Ti (P6_3/mmc), Cu on Ti's site at the top of the slip by 1/3[-12-10] on (10-10) by DFT-r2SCAN (remark: this method probably overstates the magnetism) => μ(Cu) at the nearest site to the fault plane 0.05 μB, μ(Cu) far from the fault 0.00 μB
Co (Fm-3m), solute Cu on the (111) surface, unreconstructed, with the B step (close-packed, with a triangular microfacet), on the vicinal (332) surface with terraces 11.3 Å wide, one Cu per 7.3 Å of step, with Cu in place of a top-layer Co atom at the step's foot by DFT-PBEsol => Cu site moment, m(Cu) 0.1 μB